Computed values

According to r²SCAN, Cd₃PbSe₄ (space group I4̄2m) has a low-frequency dielectric constant of 10.9.